Calculated properties

Within DFT (PBEsol), Ag₆Ta₇ (R3̄m) is found to have a density of states within about 0.4 eV of the Fermi level of 0.822 states/eV per atom.

tritungsten carbide (Pnma) (in the Cr₃C lattice) was studied in DFT-LDA, where its density of states within about 0.4 eV of the Fermi level equals 0.391 states/eV per atom.

Co₄HfGe₆ (I4̄2m) was studied in BLYP (remark: doubtful: the average over energy may be far from the value at the Fermi level itself, and can even change the other way), where its density of states within about 0.4 eV of the Fermi level equals 0.519 states/eV per atom.

AlIn₇P₈ (Pmm2) was studied in DFT-LDA (remark: doubtful: the cells may differ in a second way, such as a distortion that only some of them made, so their differences needn't come from the stated change), where its density of states within about 0.4 eV of the Fermi level equals 0.337 states/eV per atom.